Compound	Space group	Method	Calculated band-gap energy [eV]
MnCmGe<sub>2</sub>O<sub>7</sub>	No. 67	HSE	3.29
Co<sub>2</sub>ZrY<sub>2</sub>	No. 127	r²SCAN	0.00
MnCoNiSe<sub>3</sub>	No. 11	HSE	0.00
Nb<sub>8</sub>Fe<sub>3</sub>MnO<sub>24</sub>	No. 1	HSE	2.40
K3AsO3Se	P21/m	HSE	4.02
C14H12BNO8	P-1	HSE	4.60
Ca<sub>4</sub>BaSi<sub>3</sub>	No. 123	r²SCAN	0.00
BiCrSbO6	P42nm	HSE	0.83